Calculated properties

| formula | system | method | smallest-magnitude principal component of the carbon-13 HFC tensor [MHz] | intermediate-magnitude principal value of the ¹³C hyperfine tensor [MHz] | principal ¹³C hyperfine coupling constant of largest magnitude [MHz] | core polarisation term of the ¹³C isotropic HFCC [MHz] |
|---|---|---|---|---|---|---|
| 4H-SiC | pair made of a carbon vacancy and a substitutional arsenic impurity at the silicon site (V_C–As_Si), 4H polytype, charge 0, spin 1/2, on the hexagonal site of Si and the quasi-cubic site of C, about Cs symmetry, nucleus: C with 4 Si at 1.87 to 1.91 Å, 4.8 Å from the atom with the most spin, mean of 2 alike | HSE06 | 28.3 | 28.7 | 39.2 | -3.20 |